formula, space group, case, method, result
ZnIn3AsSe4, P1, -, "AMSET without the carriers' screening of phonons (r2SCAN's bands fitted to HSE06's, with spin-orbit coupling)", "relative contribution of polar optical phonons to electron scattering in the pure crystal at 600 K 97 %; ratio of the maximum n-type power factor along the best axis to the worst-axis power factor at the same carrier concentration (AMSET, 600 K) 1.1; AMSET-calculated best-axis power factor (PF) at 600 K, maximized over electron concentration 5.1 μW/(cm K²); electrical conductivity σ calculated with AMSET for 10¹⁹ cm⁻³ electron doping at 600 K 202 S/cm; electron drift mobility μ computed using AMSET at a carrier density of 10¹⁹ cm⁻³ and 600 K 126 cm²/Vs"
MgBeSe2, "I-42d, no. 122", -, "AMSET without the carriers' screening of phonons (r2SCAN's bands fitted to HSE06's, with spin-orbit coupling)", "relative contribution of polar optical phonons to electron scattering in the pure crystal at 600 K 97 %; ratio of the maximum n-type power factor along the best axis to the worst-axis power factor at the same carrier concentration (AMSET, 600 K) 1.0; AMSET-calculated best-axis power factor (PF) at 600 K, maximized over electron concentration 5.2 μW/(cm K²); electrical conductivity σ calculated with AMSET for 10¹⁹ cm⁻³ electron doping at 600 K 45 S/cm; electron drift mobility μ computed using AMSET at a carrier density of 10¹⁹ cm⁻³ and 600 K 28 cm²/Vs"
Ge3P4, P-43m, -, "AMSET without the carriers' screening of phonons (r2SCAN's bands fitted to HSE06's, with spin-orbit coupling)", "relative contribution of polar optical phonons to electron scattering in the pure crystal at 600 K 90 %; ratio of the maximum n-type power factor along the best axis to the worst-axis power factor at the same carrier concentration (AMSET, 600 K) 1.0; AMSET-calculated best-axis power factor (PF) at 600 K, maximized over electron concentration 48.3 μW/(cm K²); electrical conductivity σ calculated with AMSET for 10¹⁹ cm⁻³ electron doping at 600 K 315 S/cm; electron drift mobility μ computed using AMSET at a carrier density of 10¹⁹ cm⁻³ and 600 K 197 cm²/Vs"
Na2ZnS2, "Ibam, no. 72", -, "AMSET without the carriers' screening of phonons (r2SCAN's bands fitted to HSE06's, with spin-orbit coupling)", "relative contribution of polar optical phonons to electron scattering in the pure crystal at 600 K 99 %; ratio of the maximum n-type power factor along the best axis to the worst-axis power factor at the same carrier concentration (AMSET, 600 K) 1.1; AMSET-calculated best-axis power factor (PF) at 600 K, maximized over electron concentration 1.9 μW/(cm K²); electrical conductivity σ calculated with AMSET for 10¹⁹ cm⁻³ electron doping at 600 K 28 S/cm; electron drift mobility μ computed using AMSET at a carrier density of 10¹⁹ cm⁻³ and 600 K 17 cm²/Vs"
zinc-blende AlAs, "F-43m, no. 216", -, "AMSET without the carriers' screening of phonons (r2SCAN's bands fitted to HSE06's, with spin-orbit coupling)", "relative contribution of polar optical phonons to electron scattering in the pure crystal at 600 K 86 %; ratio of the maximum n-type power factor along the best axis to the worst-axis power factor at the same carrier concentration (AMSET, 600 K) 1.0; AMSET-calculated best-axis power factor (PF) at 600 K, maximized over electron concentration 26.2 μW/(cm K²); electrical conductivity σ calculated with AMSET for 10¹⁹ cm⁻³ electron doping at 600 K 124 S/cm; electron drift mobility μ computed using AMSET at a carrier density of 10¹⁹ cm⁻³ and 600 K 77 cm²/Vs"
cubic Hf3N4, -, -, "AMSET without the carriers' screening of phonons (r2SCAN's bands fitted to HSE06's, with spin-orbit coupling)", "relative contribution of polar optical phonons to electron scattering in the pure crystal at 600 K 99 %; ratio of the maximum n-type power factor along the best axis to the worst-axis power factor at the same carrier concentration (AMSET, 600 K) 1.0; AMSET-calculated best-axis power factor (PF) at 600 K, maximized over electron concentration 9.3 μW/(cm K²); electrical conductivity σ calculated with AMSET for 10¹⁹ cm⁻³ electron doping at 600 K 64 S/cm; electron drift mobility μ computed using AMSET at a carrier density of 10¹⁹ cm⁻³ and 600 K 40 cm²/Vs"
Ag2GaBO4, "I-4, no. 82", -, "AMSET without the carriers' screening of phonons (r2SCAN's bands fitted to HSE06's, with spin-orbit coupling)", "relative contribution of polar optical phonons to electron scattering in the pure crystal at 600 K 98 %; ratio of the maximum n-type power factor along the best axis to the worst-axis power factor at the same carrier concentration (AMSET, 600 K) 1.1; AMSET-calculated best-axis power factor (PF) at 600 K, maximized over electron concentration 2.4 μW/(cm K²); electrical conductivity σ calculated with AMSET for 10¹⁹ cm⁻³ electron doping at 600 K 30 S/cm; electron drift mobility μ computed using AMSET at a carrier density of 10¹⁹ cm⁻³ and 600 K 19 cm²/Vs"
PbLu2Te4, "P2/m, no. 10", -, "AMSET without the carriers' screening of phonons (r2SCAN's bands fitted to HSE06's, with spin-orbit coupling)", "relative contribution of polar optical phonons to electron scattering in the pure crystal at 600 K 97 %; ratio of the maximum n-type power factor along the best axis to the worst-axis power factor at the same carrier concentration (AMSET, 600 K) 2.2; AMSET-calculated best-axis power factor (PF) at 600 K, maximized over electron concentration 20.2 μW/(cm K²); electrical conductivity σ calculated with AMSET for 10¹⁹ cm⁻³ electron doping at 600 K 36 S/cm; electron drift mobility μ computed using AMSET at a carrier density of 10¹⁹ cm⁻³ and 600 K 22 cm²/Vs"
Ag2CdSiTe4, "I-4, no. 82", "temperature: 600, bands: hse06, carriers: electrons, doping: 19", "AMSET without the carriers' screening of phonons (r2SCAN's bands fitted to HSE06's, with spin-orbit coupling)", "relative contribution of polar optical phonons to electron scattering in the pure crystal at 600 K 90 %; inverse electron lifetime due to polar phonons in the impurity-free crystal at 600 K 37.8 per ps; n-type Seebeck coefficient S (10¹⁹ cm⁻³, 600 K, AMSET) -166 μV K⁻¹"
chalcopyrite AgInS2, I-42d, -, "AMSET without the carriers' screening of phonons (r2SCAN's bands fitted to HSE06's, with spin-orbit coupling)", "relative contribution of polar optical phonons to electron scattering in the pure crystal at 600 K 93 %; ratio of the maximum n-type power factor along the best axis to the worst-axis power factor at the same carrier concentration (AMSET, 600 K) 1.0; AMSET-calculated best-axis power factor (PF) at 600 K, maximized over electron concentration 4.4 μW/(cm K²); electrical conductivity σ calculated with AMSET for 10¹⁹ cm⁻³ electron doping at 600 K 135 S/cm; electron drift mobility μ computed using AMSET at a carrier density of 10¹⁹ cm⁻³ and 600 K 84 cm²/Vs"
RbF·H2O, "Pnma, no. 62", -, "AMSET without the carriers' screening of phonons (r2SCAN's bands fitted to HSE06's, with spin-orbit coupling)", "relative contribution of polar optical phonons to electron scattering in the pure crystal at 600 K 98 %; ratio of the maximum n-type power factor along the best axis to the worst-axis power factor at the same carrier concentration (AMSET, 600 K) 1.1; AMSET-calculated best-axis power factor (PF) at 600 K, maximized over electron concentration 0.9 μW/(cm K²); electrical conductivity σ calculated with AMSET for 10¹⁹ cm⁻³ electron doping at 600 K 5 S/cm; electron drift mobility μ computed using AMSET at a carrier density of 10¹⁹ cm⁻³ and 600 K 3 cm²/Vs"
MgHg2Se3, "Imm2, no. 44", -, "AMSET without the carriers' screening of phonons (r2SCAN's bands fitted to HSE06's, with spin-orbit coupling)", "relative contribution of polar optical phonons to electron scattering in the pure crystal at 600 K 98 %; ratio of the maximum n-type power factor along the best axis to the worst-axis power factor at the same carrier concentration (AMSET, 600 K) 1.1; AMSET-calculated best-axis power factor (PF) at 600 K, maximized over electron concentration 3.2 μW/(cm K²); electrical conductivity σ calculated with AMSET for 10¹⁹ cm⁻³ electron doping at 600 K 192 S/cm; electron drift mobility μ computed using AMSET at a carrier density of 10¹⁹ cm⁻³ and 600 K 120 cm²/Vs"